S-site O next to a vacant Mo site in 2H-molybdenum disulfide (2H polytype, at the measured lattice, charge -2, atom: Mo with 1 O at 1.91 Å and 5 S at 2.35 to 2.45 Å, 1.9 Å from the defect) was studied in r²SCAN ΔSCF (remark: such values missed their lab check, which had only other elements), where its EB(Mo 3d) − EB(Mo 3d, perfect crystal) equals -0.46 eV, its Mo 3d initial-state CLS vs. defect-free bulk equals -0.39 eV and its ΔEB(Mo 3d) due to final-state effects (vs. the pristine host) equals -0.07 eV.